DFT results

MoTiS₃Te [P3m1] was studied in revPBE, where its density of states within about 0.2 eV of the Fermi level equals 0.610 states/eV per atom and its largest spin moment on one atom equals 0.188 μB.